Calculated properties

W₂NiMg₂TeO₁₂ [#13] | HSE06 | density 6.73 g/cm³ | energy above competing phases -4 meV/atom
Al12Zr35N25 [C2/m] | PBEsol | density 6.39 g/cm³ | energy above competing phases 14 meV/atom | states at Fermi level 0.25 per eV per atom
Bi₂Pt [#139] | r2SCAN+rVV10 | density 13.66 g/cm³ | cohesive energy 3.81 eV/atom | states at Fermi level 0.46 per eV per atom [lab value: Bi2Pt (pyrite, Pa-3): density = 13.526 g/cm³ (298 K)]
AlLi₄O₂ [#166] | r²SCAN | density 1.64 g/cm³ | cohesive energy 3.86 eV/atom | states at Fermi level 0.162 per eV per atom
CuS [#166] | r²SCAN | density 4.55 g/cm³ | energy above competing phases 110 meV/atom | cohesive energy 3.60 eV/atom | states at Fermi level 0.63 per eV per atom [lab value: CuS (P63/mmc): cohesive energy = 670.2 kJ/mol (298 K); CuS (covellite, P63/mmc): density = 4.7 g/cm³ (specific gravity of mineral)]
gamma-brass Zn₁₁Pd₂ | r²SCAN | density 8.45 g/cm³ | energy above competing phases -21 meV/atom | cohesive energy 2.14 eV/atom | states at Fermi level 0.14 per eV per atom
RbNa2 [P63/mmc] | r²SCAN | density 1.36 g/cm³ | energy above competing phases 2 meV/atom | cohesive energy 0.96 eV/atom | states at Fermi level 0.57 per eV per atom
TlBe₄Cu₄Ni [#129] | r²SCAN | density 7.78 g/cm³ | cohesive energy 3.84 eV/atom | states at Fermi level 0.302 per eV per atom